## BNi₃Y (Imma)
r2SCAN results
average volume per atom: 13.5 Å^3/atom

## NaRbTe (P4/nmm)
HSE06 under pressure (with r2SCAN+rVV10's cells and pressures) results
derivative of the minimum direct HSE06 bandgap with respect to ln V: -3.38 eV

## RhSbSe (P2₁3)
r2SCAN+D4 results
ΔE_f: -0.65 eV per atom

## Br₃CrRb (Pm3̄m)
PBE results
density: 4.17 g/cm³
formation energy with respect to competing phases: 70 meV/atom
cohesive energy per atom: 2.91 eV per atom
DOS at the Fermi level: 0.18 per eV per atom

## As₂Ba₂Mn (Ibam)
r2SCAN results
maximum magnetic moment on an individual atom: 4.06 μB
saturation magnetization: 0.00 T
energy by which FM order is favored over the best competing order: -164 meV per magnetic atom

## Mn2FeOF5 (Pmn21)
HSE06 results
remark: from a coarse k-mesh
HSE06 mean altermagnetic band splitting: 0.001 eV

## NaTlTeSe2 (Cmc21)
HSE06 results
theoretical smallest valence-to-conduction band separation at the same k-point: 1.07 eV

## Ni₂SiZr (P6₃/mmc)
r2SCAN+rVV10 results
theoretical band-gap energy: 0.00 eV

## B₃Fe₁₀ (C2/c), j: 0.77, double counting: fixed, kelvin: 600
PBEsol+DMFT at 600 K with J = 0.77 eV and a fixed double counting results
magnetic-ion contribution to the states at the poorer edge of the DMFT gap (0 if there is no gap or a wide band sets it): 0.0 %

## Th2AsON (I-4m2)
HSE06 results
ΔE_f: -2.42 eV per atom

## CuF₄Mn (P1)
r2SCAN+U results
density: 4.31 g/cm³
formation energy with respect to competing phases: 36 meV/atom

## MnNiS₂ (Pmc2₁)
r2SCAN results
average volume per atom: 18.9 Å^3/atom

## LaNi3 (R-3m)
r2SCAN results
remark: the magnetic order is undecided
maximum magnetic moment on an individual atom: 0.19 μB
saturation magnetization: 0.06 T
abs((N_↑ − N_↓)/(N_↑ + N_↓)) at E_F: 53 %
energy by which FM order is favored over the best competing order: 0.0 meV per magnetic atom

## K2CuAuBr6 (I4/m), no spin
r2SCAN+rVV10 results
theoretical smallest valence-to-conduction band separation at the same k-point: 0.23 eV

## wurtzite-derived Mg2SbN3 (Cmc21)
diffusion Monte Carlo on cohesion (with LDA's fixed nodes, against r2SCAN+rVV10) results
change in cohesive energy on going from DFT to diffusion QMC: -0.06 eV per atom

## double perovskite Ba₂O₆ReY
r2SCAN results
magnetic moment per atom: 0.00 Bohr magnetons per atom

## Li3Ni2RuO6 (C2/m)
r2SCAN+U results
maximum magnetic moment on an individual atom: 1.64 μB
saturation magnetization: 0.00 T

## Ge₆Os₇Sc₄ (Im3̄m)
PBE results
average volume per atom: 16.1 Å^3/atom

## NbPbSe₃ (Pma2)
r2SCAN results
ΔE_f: -0.83 eV per atom

## Ge₆Mn₆Sc (P6/mmm)
r2SCAN results
ΔE_f: -0.29 eV per atom

## As₃CeNi₅ (Cmcm)
PBEsol with Hubbard-I f levels results
theoretical energy gap within Hubbard-I (either gapless or with a 4f level as a gap edge): 0.0 eV

## NaLi2AlH6 (P21/c)
r2SCAN results
magnetic moment per atom: 0.00 Bohr magnetons per atom

## K6Po2Te (I4/mmm), no spin
r2SCAN+rVV10 results
ΔE_f: -1.11 eV per atom

## FeSe₆Ta₂ (P3̄1m)
r2SCAN+rVV10 results
average volume per atom: 22.4 Å^3/atom